[N12-SX] Se4 Te1 Zn5 (space group Imm2), neutral interstitial Zn (Zn_i), periodic cell with 30 atoms: calculated maximum bandgap in the neighbourhood of the Fermi energy = 1.163 eV, calculated electronic gap between occupied and empty levels = 0.864 eV
[DD-RSH-CAM] As3 Ga6 P1 Sb2 (space group C2), In on the Ga site (In_Ga) (next to 2 As, 1 P and 1 Sb), substitution level 1/24: calculated maximum bandgap in the neighbourhood of the Fermi energy = 0.902 eV, calculated electronic gap between occupied and empty levels = 0.902 eV
[r2SCAN+D3(BJ)] In4 S1 Se3 (space group P-6m2): calculated maximum bandgap in the neighbourhood of the Fermi energy = 0.885 eV, calculated electronic gap between occupied and empty levels = 0.885 eV
[HSE06] Cs2Ag2HfSe4 (space group C222): calculated maximum bandgap in the neighbourhood of the Fermi energy = 2.737 eV, calculated electronic gap between occupied and empty levels = 2.737 eV
[HSE06] Cd3 Hg1 S3 Se1 (space group Amm2): calculated maximum bandgap in the neighbourhood of the Fermi energy = 1.344 eV, calculated electronic gap between occupied and empty levels = 1.344 eV
[PBEsol] Cr2 H4 K2 Mg1 O10 (space group P-1), S on the O site (S_O) (site 2 of 5), substitution level 1/20: calculated maximum bandgap in the neighbourhood of the Fermi energy = 1.997 eV, calculated electronic gap between occupied and empty levels = 1.997 eV
[r2SCAN] Pb7SSe4Te2 (space group C2/m), neutral Pb vacancy (site 3 of 4), 42-atom cell: calculated maximum bandgap in the neighbourhood of the Fermi energy = 0.897 eV, calculated electronic gap between occupied and empty levels = 0.000 eV
[AM05] chalcopyrite copper gallium sulfide (space group I-42d), Li on the Ga site (Li_Ga), substitution level 1/8: calculated maximum bandgap in the neighbourhood of the Fermi energy = 1.345 eV, calculated electronic gap between occupied and empty levels = 0.000 eV; vs measured: undoped CuGaS2 (chalcopyrite, I-42d): band gap 2.38 eV (298 K)
[evGW0@PBEsol] α-rubidium azide, Na on the Rb site (Na_Rb), substitution level 1/8: calculated maximum bandgap in the neighbourhood of the Fermi energy = 7.226 eV, calculated electronic gap between occupied and empty levels = 7.226 eV
[r2SCAN+rVV10] F6 Fr1 Mn1 Rb1 (space group F-43m), neutral Fr vacancy defect (Vac_Fr), periodic cell with 36 atoms: calculated maximum bandgap in the neighbourhood of the Fermi energy = 3.549 eV, calculated electronic gap between occupied and empty levels = 0.000 eV
[DD-PBE0] Se2 Te1 Zn3 (space group P3m1), Bi on the Se site (Bi_Se) (site 1 of 4), substitution level 1/16 (remark: doubtful: a missing or small moment may come from starting with too little spin, or none): calculated maximum bandgap in the neighbourhood of the Fermi energy = 0.919 eV, net spin magnetisation per cell = 0.000 μ_B, maximum spin magnetic moment on a single atom = 0.000 μ_B
[r2SCAN+rVV10] ZnCrAlS4 (space group Imma): calculated maximum bandgap in the neighbourhood of the Fermi energy = 1.470 eV, calculated electronic gap between occupied and empty levels = 1.470 eV